Computed values

When CCCCC(ads) → CCCC(ads) + C(ads) on θ-CuAl2(001) with Al termination is calculated with optB88-vdW//rev-vdW-DF2 (remark: not checked against measurements; the surface itself rearranges), the reaction energy relative to isolated adsorbed species, without coadsorbate interactions is 0.44 eV.
We ran RPBE//r2SCAN+rVV10 on the reaction CHO2* → H* + CO2 at a full inhibitor layer of HCOOH (bound by HCOOH → CHO2* + ½ H2; 6.7 per nm²) on bare copper(111) (A = 1.48 nm² per cell) (remark: r2SCAN+rVV10 missed its lab check on layers' densities and losses; other bonds change too) and found that its reaction energy to the adsorbed products is -0.51 eV, its reaction energy including product desorption is -0.75 eV and its ΔE_des (gaseous product) is -0.23 eV.
When the reaction CHOH* → HCO* + H* on Al-terminated Al3Ti(110) is calculated with optB88-vdW//rev-vdW-DF2 (remark: not checked against measurements), the reaction energy relative to isolated adsorbed species, without coadsorbate interactions is -0.64 eV.
We ran rev-vdW-DF2 on the H-transfer step from adsorbed CH3CH2CH2CH2 to the Ir(111) surface, CH3CH2CH2CH2* → CH3CH2CHCH2* + H* (remark: not checked against measurements) and found that its reaction energy relative to isolated adsorbed species, without coadsorbate interactions is -0.25 eV.
When the bimolecular surface reaction of MoOCl4 and AlH2 adsorbates to MoOCl3 and AlH2Cl adsorbates on the (110) face of molybdenum is calculated with optB88-vdW//rev-vdW-DF2 (remark: this method puts whole depositions too far uphill), the reaction energy relative to isolated adsorbed species, without coadsorbate interactions is -0.87 eV.
We ran rev-vdW-DF2//r2SCAN+rVV10 on the reaction [C4H9S]* + MoO2Cl2 → Cl* + [C4H9S]MoO2Cl at a full inhibitor layer of butanethiol (bound by BuSH → C4H9S* + ½ H2; 5.4 per nm²) on bare platinum(111) (A = 1.67 nm² per cell) (remark: not checked against measurements) and found that its reaction energy from the separated reactants to the separated products is 1.01 eV.
When the reaction HCOOH* → COOH* + H* on Ru(10-11) is calculated with rev-vdW-DF2 (remark: not checked against measurements), the reaction energy relative to isolated adsorbed species, without coadsorbate interactions is -0.79 eV.
We ran optB88-vdW//r2SCAN+rVV10 on the reaction [C6H6N]* + SiH2I2 → I* + [C6H6N]SiH2I* at a full inhibitor layer of aniline (bound by aniline → C6H6N* + ½ H2; 4.5 per nm²), less one molecule per cell, on clean TiN(100) (A = 1.78 nm² per cell) (remark: not checked against measurements; a product has no bond to the surface, and might desorb; other bonds change too) and found that its final-state energy with products adsorbed, relative to reactants at infinite separation is -0.58 eV.
When the H-transfer step from adsorbed RhH(CO)3 to the Rh(111) surface, RhH(CO)3* → Rh(CO)3* + H* is calculated with rev-vdW-DF2 (remark: this method puts whole depositions too far uphill), the reaction energy relative to isolated adsorbed species, without coadsorbate interactions is -0.36 eV.
When the reaction Si-F + NH3 → Si-NH2 + HF of one molecule with one Si-F bond in amorphous silicon oxyfluoride (SiOF) whose F atomic fraction is 7% (represented by Si36F8O68) (scissile bond 1.58 Å, one site picked for low product energy, Si reaction center bound to 1 F and 3 O, departing F bound to 1 Si) is calculated with PBE0-D3(BJ) on r2SCAN+rVV10 geometries (remark: the same calculation in r2SCAN+rVV10 missed its lab check on reaction energies; the glass is a bond-switching model), the reaction energy ΔE (from the isolated molecule and bare glass, byproduct released as gas, negative if favorable) is 0.59 eV.
We ran RPBE//rev-vdW-DF2 on the surface reaction cyclo[CH(SiI3)CHCHCHCH](ads) → Cp(ads) + SiI3(ads) on Si-terminated IrSi(011) in the b < a < c setting (remark: not checked against measurements) and found that its reaction energy relative to isolated adsorbed species, without coadsorbate interactions is -0.58 eV.
We ran HSE06-D3(BJ)//r2SCAN+rVV10 on the reaction O-H* + O-Ta(NMe2)4* → (O)2Ta(NMe2)3* + HNMe2 (later ligand exchange; following O-H* + Ta(NMe2)5 → O-Ta(NMe2)4* + HNMe2; the grafted Ta is bonded to two O of the surface) on amorphous InGaZnO4 with 6.9 OH/nm² (A = 1.16 nm² per surface cell) (remark: not checked against measurements; one patch of a glass that a learned potential made) and found that its reaction energy including product desorption is 1.48 eV, its pre-desorption reaction energy (to adsorbed products) is 0.69 eV and its desorption energy of the volatile product is 0.80 eV.
We ran rev-vdW-DF2 on the bimolecular surface reaction of CH3CH2OH and N(CH3)2 adsorbates to HN(CH3)2 and CH3CH2O adsorbates on the (110) face of tungsten (remark: not checked against measurements) and found that its reaction energy relative to isolated adsorbed species, without coadsorbate interactions is -0.79 eV.
When the reaction [C4H9S]* + MoCl5 → Cl* + [C4H9S]MoCl4 at a full inhibitor layer of butanethiol (bound by BuSH → C4H9S* + H*; 0.7 per nm²) on dried amorphous SiO2, with strained, exposed Si and 1.4 free OH per nm² (1.45 nm² cell) is calculated with rev-vdW-DF2//r2SCAN+rVV10 (remark: not checked against measurements; one patch of a glass that a learned potential made; the slab has a lower form), the final-state energy with products adsorbed, relative to reactants at infinite separation is -0.93 eV and the reaction energy from the separated reactants to the separated products is -0.35 eV.
When the reaction BuCCH → C6H10* (in which the surface's Si-N bond parts; BuCCH = 1-hexyne) on a-Si3N4 with an areal density of 4.3 per nm² for NH2 and 4.3 per nm² for NH (A = 1.16 nm² per cell) is calculated with r2SCAN+rVV10 (remark: not checked against measurements; its edge-sharing tetrahedra may be unusually reactive; one patch of a glass that a learned potential made; the slab has a lower form), the final-state energy with products adsorbed, relative to reactants at infinite separation is -1.77 eV.
We ran RPBE//rev-vdW-DF2 on the dissociation of adsorbed SiFCH3 into adsorbed CH3 and SiF on Si-terminated hexagonal MoSi2(10-11) (remark: not checked against measurements) and found that its reaction energy relative to isolated adsorbed species, without coadsorbate interactions is -0.12 eV.
We ran optB88-vdW//rev-vdW-DF2 on Mo(HBr)(NH2)Br2* → Mo(NH2)Br2* + HBr* on the Mo/N-terminated β-Mo2N(001) surface (remark: this method puts whole depositions too far uphill) and found that its reaction energy relative to isolated adsorbed species, without coadsorbate interactions is -0.08 eV.
We ran rev-vdW-DF2 on Cl loss from cyclic CH(SiCl)CHCHCHCH* to cyclic CH(Si)CHCHCHCH* and adsorbed Cl on Si-terminated Mo3Si(110) (remark: not checked against measurements) and found that its reaction energy relative to isolated adsorbed species, without coadsorbate interactions is 0.42 eV.
We ran rev-vdW-DF2 on the reaction Al(acac)Cl* → Al(acac)* + Cl* on Al/Co-terminated CoAl(110) (acac: acetylacetonate) (remark: this method puts whole depositions too far uphill; the program warned about an electronic state) and found that its reaction energy relative to isolated adsorbed species, without coadsorbate interactions is 0.15 eV.
We ran r2SCAN+rVV10 on the reaction Ta-N + HF → Ta-F + H-N of one molecule with one Ta-N bond in amorphous Ta3N5 (at one 1.91 Å bond picked for a low product, with the attacked Ta bonded to 4 N, and the leaving N to 3 Ta at angles of 109° and 133° to the bond) (remark: this method missed its lab check on reaction energies; a learned potential made the glass; other bonds change too; the search is unsure in glasses with a metal; the molecule splits at another bond first; the attacked bond doesn't fully break) and found that its Δ_rE relative to the infinitely separated molecule and glass, negative if exoergic is -1.97 eV.
We ran RPBE//rev-vdW-DF2 on the reaction CH* → C* + H* on Al-terminated Al3Ta(110) (remark: not checked against measurements) and found that its reaction energy relative to isolated adsorbed species, without coadsorbate interactions is 1.27 eV.
When the reaction B-N + H2O → B-OH + H-N of one molecule with one B-N bond in amorphous SiBCN with 8 at.% H (Si28B24N54C8H10 model) (lowest located in a site search for this bond type) is calculated with rev-vdW-DF2 on r2SCAN+rVV10 geometries (remark: the same calculation in r2SCAN+rVV10 missed its lab check on reaction energies; the glass is a bond-switching model; this glass's gap and easiest reactions may be those of defects), the Δ_rE relative to the infinitely separated molecule and glass, negative if exoergic is -2.18 eV.
We ran rev-vdW-DF2//r2SCAN+rVV10 on the etch step H(g) → H (on the site's own Si), with the surface's Ge-Si parted (the first reaction of H• near the Si-Ge dimer bond of (*Ge)2(*GeH)SiH) on Si0.5Ge0.5(100)-(2×1) with one H per dimer atom (starting geometry around one Si atom: Si-H bond of 1.49 Å, Si-Ge bonds of 2.38, 2.39 and 2.44 Å, in a cell of 1.22 nm²) (remark: not checked against measurements; its electronic state is in doubt; one random arrangement of the alloy) and found that its reaction energy referenced to the separated reactants is -1.35 eV.
When the reaction GeH3SiH3(g) → GeH3* + SiH3* (dissociative adsorption) at two neighbouring rebonded atoms at a step's foot (bare Si and bare Si) on otherwise hydrogen-covered silicon (001)-(2×1) surface with SB steps in the rebonded configuration (A = 4.73 nm² per surface cell) is calculated with rev-vdW-DF2//r2SCAN+rVV10 (remark: not checked against measurements; other bonds change too; the product isn't quite the equation's), the energy of reaction, from isolated reactants to product is -1.54 eV.
We ran r2SCAN+rVV10//rev-vdW-DF2 on dissociation of cyclo[C(CH2CH3)(SiI)CHCHCHCH]* into cyclo[C(CH2CH3)(Si)CHCHCHCH]* and I* on the Ni-terminated (100) slab of δ-Ni2Si (b < a < c) (remark: not checked against measurements) and found that its reaction energy relative to isolated adsorbed species, without coadsorbate interactions is -1.14 eV.
When cleavage of hydrogen from surface-bound SiH2Cl2, with SiHCl2 and H both staying adsorbed, on C54-TiSi2(111) terminated by silicon is calculated with rev-vdW-DF2 (remark: not checked against measurements), the reaction energy relative to isolated adsorbed species, without coadsorbate interactions is -0.51 eV.
We ran rev-vdW-DF2 on the surface dissociation step SiHCl2* + * → SiCl2* + H* on Co/Si-terminated CoSi(100) (remark: not checked against measurements) and found that its reaction energy relative to isolated adsorbed species, without coadsorbate interactions is 0.27 eV.